First-principles data

Nb<sub>7</sub>S<sub>12</sub>F (R3); r2SCAN+rVV10; energy of formation -1.4 eV per atom
Ca<sub>15</sub>CdIn<sub>31</sub>AlO<sub>64</sub> (R3m); r2SCAN; energy of formation -2.2 eV per atom
A15 Mo<sub>3</sub>Si; r2SCAN; energy of formation -0.3 eV per atom [expt.: formation enthalpy = -116.4 kJ/mol (cubic)]
BaSnO (P4/nmm); r2SCAN+rVV10; energy of formation -1.7 eV per atom
Ti2MnFe (Fm-3m); r2SCAN; energy of formation -0.2 eV per atom
Nb2CuZn2Al (C2/m); PBEsol; energy of formation -0.2 eV per atom
BaSb<sub>2</sub>Te<sub>4</sub> (C2/m); r2SCAN+rVV10; energy of formation -0.6 eV per atom
Ta<sub>2</sub>Nb<sub>2</sub>W<sub>3</sub>As<sub>2</sub> (I4/mmm); r2SCAN; energy of formation -0.3 eV per atom
EuIn<sub>16</sub>Ga<sub>18</sub>GeAs<sub>36</sub> (Pm); r2SCAN+rVV10; energy of formation -0.4 eV per atom
PbTe (Cmcm); HSE06+D3; energy of formation -0.4 eV per atom [expt.: PbTe (Fm-3m): formation enthalpy = -70.7 kJ/mol (298 K)]
YAcSe3 (Cmcm); r2SCAN+rVV10; energy of formation -2.3 eV per atom
Na<sub>3</sub>LiZr<sub>2</sub>O<sub>6</sub> (C2/m); r2SCAN; energy of formation -2.8 eV per atom
Ta<sub>2</sub>WC<sub>3</sub> (P-6m2); r2SCAN; energy of formation -0.4 eV per atom
LaPt (P63/mmc); PBEsol; energy of formation -1.1 eV per atom [expt.: LaPt (Cmcm): formation enthalpy = -199 kJ/mol, or -1.03 eV/atom (298 K, high temperature calorimetry)]
Sr<sub>2</sub>FeTiO<sub>6</sub> (P4/mmm); r2SCAN+U; energy of formation -2.8 eV per atom
NaLiCdSnS<sub>4</sub> (P2/c); HSE06+D3; energy of formation -1.0 eV per atom